DFT results

When a defect pair of a beryllium dopant on a gallium site and a fluorine dopant on a nitrogen site (Be_Ga–F_N) in wurtzite GaN (space group P6_3mc) (charge -1, atom: N with 1 Be at 1.75 Å and 3 Ga at 1.91 to 1.95 Å, 1.8 Å from the defect) is calculated with r²SCAN ΔSCF (remark: such values missed their lab check), the N 1s XPS chemical shift relative to the defect-free host is -0.81 eV, the N 1s BE shift due to initial-state effects, relative to the perfect lattice is -0.93 eV and the final-state contribution to the N 1s core-level shift relative to the perfect crystal is 0.12 eV.
We ran r²SCAN ΔSCF on r²SCAN+rVV10 geometries on an N atom (in C2H6N; bonded to 2 C, and to 2 Mo of the surface) of reacted HfCp(NMe2)3 (split into C9H17HfN2 (on Mo and O) and C2H6N (on Mo)) on O(2×1)/Mo(110) with threefold-hollow adsorption at θ_O = 0.5 (coverage 0.89 per nm²) (remark: not checked against measurements; other products may be lower) and found that its core-level N 1s binding-energy shift (relative to N bonded to 2 C and Hf in gaseous HfCp(NMe2)3, a mean over 3 such atoms, after adding the adsorbate-free surface's work function) is 0.55 eV, its initial-state part of the N 1s shift (relative to N bonded to 2 C and Hf in gaseous HfCp(NMe2)3, a mean over 3 such atoms, after adding the adsorbate-free surface's work function) is 2.91 eV and its final-state (screening) part of the N 1s shift (relative to N bonded to 2 C and Hf in gaseous HfCp(NMe2)3, a mean over 3 such atoms, after adding the adsorbate-free surface's work function) is -2.36 eV.